formula & case & method & remark & shortest O–Hf bond length [Å] & max. O-Hf bond distance [Å] & r(O_surf–Hf_ads) [Å] \\
\hline
hydroxylated monoclinic HfO2(-111) surface (2.3 terminal OH/nm², 2.3 bridging OH/nm²) & surface O atom (bonded to 3 Hf, and to Hf of the adsorbate; 1.5 Å below the adsorbate-free surface's top heavy atom) beside the adsorbed product of the step O-HfCl3* + H2O → O-HfCl2(OH)* + HCl (earlier: HfCl4 binds at O-H and loses Cl as HCl), coverage 0.76 per nm² & r2SCAN+rVV10 & the product may have lower forms & 2.13 & 2.24 & 2.26 \\